Q: What does rev-vdW-DF2 give for the band of the C-C stretch of CH bonded to two C and Ru (mixed with the skeletal bend at Ru bonded to two C and 9 Ru; the 2nd highest in wavenumber of 3 such; one mode per cell) at the reacting site before the step C5H5* → C5H4* + H* (earlier: Cp is adsorbed alone) on Ru(0001) with no preadsorbed species (1.0 nm² cell) (remark: such values missed their lab check in r2SCAN+rVV10)?
A: The harmonic frequency is 980 cm⁻¹.

Task: estimate the r2SCAN+rVV10 result for a gain peak (mostly the symmetric N-H stretch of hydrogen-bonded NH2 bonded to Si) in the infrared difference spectrum (after less before, reacting groups only, field normal to the surface, 20 cm-1 line width) of the step Ru(dmbd)(CO)3 → Ru(dmbd)(CO)2* + CO (dmbd = 2,3-dimethylbutadiene) on β-Si$_3$N$_4$(0001) with 6.0 NH$_2$/nm² and 6.0 NH/nm² (1.5 nm² cell) (remark: such values missed their lab check in r2SCAN+rVV10; the product may have lower forms).
Answer: harmonic frequency 3529 cm⁻¹

Task: estimate the DFT (r2SCAN) result for the Li-Mn pair (Li$_{\mathrm{Ga}}$–Mn$_{\mathrm{Ga}}$) in alpha-GaN (charge 0, Cs symmetry, local vibrational mode: the 6th highest of 7, mostly of atoms other than the defect's Li, in a phonon gap) (remark: its lab check passed, but had no case like this).
Answer: harmonic vibrational frequency 393 cm⁻¹ and harmonic frequency ω with nitrogen-15 substituted for one nitrogen-14 atom at a distance of 2.21 Å from the defect's lithium 384 cm⁻¹

Task: estimate the HSE06 at r2SCAN's lattice result for the S-vacancy pair (S$_{\mathrm{O}}$–Va$_{\mathrm{Zn}}$) in wurtzite ZnO (charge 0, Cs symmetry, local vibrational mode: the 3rd highest of 4 found about its light atoms, in a phonon gap) (remark: its lab check passed, but had no case like this).
Answer: harmonic vibrational frequency 349 cm⁻¹

Task: estimate the r2SCAN+rVV10 result for the band of the umbrella of SiH3 bonded to Si (one mode per cell) at the reacting site after the step Si2H6(g) → SiH3* + SiH3* (at the two atoms of one dimer (bare Si and bare C)) on otherwise H-covered Si(001)-2×1 (2.4 nm² cell) (remark: the product may have lower forms).
Answer: harmonic frequency 858 cm⁻¹

Task: estimate the r2SCAN+rVV10 result for the band of the antisymmetric W-F stretch of F bonded to Mo and W (2 modes per cell) at the reacting site after the step WF5* → WF4* + F* (earlier: WF6 dissociates at its bond to F) on Mo(110) with no preadsorbed species (1.1 nm² cell) (remark: such values missed their lab check in r2SCAN+rVV10; other bonds also changed, which the equation doesn't show; the product may have lower forms).
Answer: intensity-weighted mean harmonic frequency 514 cm⁻¹

Q: What does rev-vdW-DF2 give for the band of the antisymmetric deformation of CH3 bonded to Si (mixed with the umbrella of CH3 bonded to N; 4 modes per cell) at the reacting site after the step SiMe2(NMe2)2 → SiMe2(NMe2)* + NMe2* on bare monoclinic HfO2(-111) (1.3 nm² cell) (remark: such values missed their lab check in r2SCAN+rVV10; the product may have lower forms)?
A: The intensity-weighted mean harmonic frequency is 1404 cm⁻¹.

Q: What does DFT (PBEsol) give for interstitial F next to interstitial F in diamond-cubic Ge (Fd-3m) (at the measured lattice, charge 0, C2h symmetry, local vibrational mode: the highest of 4, shared by the defect's F and F) (remark: the cell may be too small)?
A: The harmonic mode frequency ω (64-site supercell, Brillouin zone sampled at one point) is 413 cm⁻¹.